With PBEsol+SOC, we obtain for Mn<sub>2</sub>FeAl<sub>3</sub> in #123 a N(E) within ~0.2 eV of E<sub>F</sub> of 0.757 states/eV per atom, a largest local magnetic moment (spin contribution) of 2.031 μ_B and a max. abs. orbital moment on a single atom of 0.031 μ_B.
With BEEF-vdW, we obtain for NbCo<sub>4</sub>Al<sub>5</sub> in #123 a N(E) within ~0.2 eV of E<sub>F</sub> of 0.551 states/eV per atom.
Calculations on TiGe in #71 with HSE03 yield a N(E) within ~0.2 eV of E<sub>F</sub> of 0.435 states/eV per atom.
Calculations on PbTaO3 in Pm-3m with LDA yield a N(E) within ~0.2 eV of E<sub>F</sub> of 0.410 states/eV per atom.
With SG4, we obtain for VIrCo in P63/mmc (-0.75% biaxial strain in the (0001) plane) a N(E) within ~0.2 eV of E<sub>F</sub> of 0.720 states/eV per atom, a strain energy per atom of 3.030 meV per atom and an average in-plane stress (σ<sub>xx</sub> + σ<sub>yy</sub>)/2 (tensile > 0) of -5.215 GPa.
Calculations on MgYCu<sub>4</sub> in #216 with HSE06 yield a N(E) within ~0.2 eV of E<sub>F</sub> of 0.367 states/eV per atom.
With r²SCAN, we obtain for NbWSiC3 in P3m1 (+1.6% biaxial strain in the (10-10) plane) a N(E) within ~0.2 eV of E<sub>F</sub> of 0.414 states/eV per atom, a strain energy per atom of 8.819 meV per atom and an average in-plane stress (σ<sub>xx</sub> + σ<sub>yy</sub>)/2 (tensile > 0) of 7.033 GPa.
With r²SCAN, we obtain for Sc<sub>2</sub>RuGa in #123 (at 1.5 GPa) a N(E) within ~0.2 eV of E<sub>F</sub> of 0.377 states/eV per atom and an avg. Fermi velocity v<sub>F</sub> of 5.496 10⁵ m/s.
With LDA (VWN), we obtain for Hf<sub>2</sub>CAs in #194 a N(E) within ~0.2 eV of E<sub>F</sub> of 0.506 states/eV per atom.
With HSE06, we obtain for Co4Ni in Immm (remark: doubtful: the cell isn't fully relaxed) a N(E) within ~0.2 eV of E<sub>F</sub> of 0.313 states/eV per atom, an electron spin polarization in an energy window around E<sub>F</sub> of -32.50 % and a largest local magnetic moment (spin contribution) of 2.131 μ_B.
With PBEsol, we obtain for LiBa<sub>2</sub>TiO<sub>6</sub> in #225 (remark: doubtful: two programs disagree under PBEsol) a N(E) within ~0.2 eV of E<sub>F</sub> of 0.661 states/eV per atom and a largest local magnetic moment (spin contribution) of 0.489 μ_B.
Calculations on VNbN2 in Pmm2 (on the lattice of TaNbN2) with r²SCAN yield a N(E) within ~0.2 eV of E<sub>F</sub> of 0.107 states/eV per atom.
Calculations on AlPbP in R3m with r²SCAN yield a N(E) within ~0.2 eV of E<sub>F</sub> of 0.410 states/eV per atom.
With MS-PBEl, we obtain for Sc<sub>2</sub>MoAl<sub>5</sub> in #107 (on the lattice of Sc2MoGa5) a N(E) within ~0.2 eV of E<sub>F</sub> of 0.441 states/eV per atom.
Calculations on TiPtS2Se2 in P-3m1 with rVV10 yield a N(E) within ~0.2 eV of E<sub>F</sub> of 0.403 states/eV per atom.
Calculations on In<sub>2</sub>Al<sub>2</sub>N<sub>3</sub>As in #25 (on the lattice of Ga2Al2N3As) with LAK yield a N(E) within ~0.2 eV of E<sub>F</sub> of 0.066 states/eV per atom.
Calculations on Pb<sub>2</sub>GeSn in #156 (-2.4% biaxial strain in the (0001) plane) with HSE06 yield a N(E) within ~0.2 eV of E<sub>F</sub> of 0.114 states/eV per atom, a strain energy per atom of 11.37 meV per atom and an average in-plane stress (σ<sub>xx</sub> + σ<sub>yy</sub>)/2 (tensile > 0) of -2.254 GPa.
With LDA+SOC, we obtain for Pt<sub>5</sub>Mg in #123 (on the lattice of Pt5Ag) a N(E) within ~0.2 eV of E<sub>F</sub> of 1.160 states/eV per atom.
Calculations on NiAuBi<sub>2</sub> in #164 (on the lattice of NiAuSn2) with PBEsol yield a N(E) within ~0.2 eV of E<sub>F</sub> of 0.413 states/eV per atom.
With HISS+SOC, we obtain for InAl in #2 (on the lattice of InSn) a N(E) within ~0.2 eV of E<sub>F</sub> of 0.435 states/eV per atom and an avg. Fermi velocity v<sub>F</sub> of 13.97 10⁵ m/s.
Calculations on SrMgInAl<sub>2</sub> in #44 with TPSS yield a N(E) within ~0.2 eV of E<sub>F</sub> of 0.268 states/eV per atom.
With r²SCAN, we obtain for Cu<sub>2</sub>CdPbSTe<sub>3</sub> in #8 (on the lattice of Cu2CdGeSTe3) a N(E) within ~0.2 eV of E<sub>F</sub> of 0.122 states/eV per atom.
With LDA, we obtain for TiRuGe in #194 (remark: doubtful) a N(E) within ~0.2 eV of E<sub>F</sub> of 0.624 states/eV per atom.
Calculations on YNiHgSn<sub>2</sub> in #119 with r²SCAN yield a N(E) within ~0.2 eV of E<sub>F</sub> of 0.279 states/eV per atom.
Calculations on Ba<sub>2</sub>VO<sub>4</sub> in #139 (+3% biaxial strain in the (100) plane, other dimensions held) with PBEsol yield a N(E) within ~0.2 eV of E<sub>F</sub> of 0.455 states/eV per atom, an electron spin polarization in an energy window around E<sub>F</sub> of 84.48 %, a largest local magnetic moment (spin contribution) of 0.628 μ_B, a strain energy per atom of 18.49 meV per atom and an average in-plane stress (σ<sub>xx</sub> + σ<sub>yy</sub>)/2 (tensile > 0) of 5.916 GPa.
Calculations on Ta<sub>2</sub>AuGa in #35 with rSCAN yield a N(E) within ~0.2 eV of E<sub>F</sub> of 0.454 states/eV per atom and an avg. Fermi velocity v<sub>F</sub> of 4.527 10⁵ m/s.
With MS-B86bl, we obtain for L12 PtPd<sub>3</sub> (-1% biaxial strain in the (001) plane) a N(E) within ~0.2 eV of E<sub>F</sub> of 1.761 states/eV per atom, a strain energy per atom of 1.600 meV per atom and an average in-plane stress (σ<sub>xx</sub> + σ<sub>yy</sub>)/2 (tensile > 0) of -2.025 GPa.
With MS-PBEl, we obtain for Au3Pd2In in P-6m2 a N(E) within ~0.2 eV of E<sub>F</sub> of 0.411 states/eV per atom.
With r2SCAN+D3(BJ)+SOC, we obtain for Nb<sub>6</sub>WAl in #200 a N(E) within ~0.2 eV of E<sub>F</sub> of 0.731 states/eV per atom.
With PBEsol, we obtain for CaScNi<sub>2</sub>Ga<sub>2</sub> in #164 a N(E) within ~0.2 eV of E<sub>F</sub> of 0.735 states/eV per atom, an isotropic shear modulus μ (Hill approximation) of 30.67 GPa, a Hill Young's modulus E<sub>H</sub> of 81.33 GPa, a c<sub>11</sub> of 145.3 GPa, a c<sub>12</sub> of 82.59 GPa and a c<sub>13</sub> of 46.70 GPa.
Calculations on Ge<sub>3</sub>S<sub>4</sub>Te<sub>2</sub> in #156 with rVV10 yield a N(E) within ~0.2 eV of E<sub>F</sub> of 0.468 states/eV per atom.
With mBEEF, we obtain for L12 TaCo<sub>3</sub> in #221 (+2.4% biaxial strain in the (111) plane, other dimensions held) a N(E) within ~0.2 eV of E<sub>F</sub> of 0.661 states/eV per atom, an avg. Fermi velocity v<sub>F</sub> of 2.936 10⁵ m/s, a strain energy per atom of 24.11 meV per atom and an average in-plane stress (σ<sub>xx</sub> + σ<sub>yy</sub>)/2 (tensile > 0) of 13.97 GPa.